{"compound": "6-layer WSe₂ in AbA BcB CaC BcB CaC BcB stacking", "system": "stacking written from the bottom layer up, anion sites capitalized", "method": "HSE06 on r²SCAN+rVV10 geometries", "remark": "not checked against measurements", "contribution of layer 5 from the bottom to the conduction band minimum [%]": 13, "contribution of layer 6 from the bottom to the conduction band minimum [%]": 5}